1. Ni2ZnGe in Fm-3m: PBEsol modulus of rigidity 42 GPa, Young's modulus (Y) 117 GPa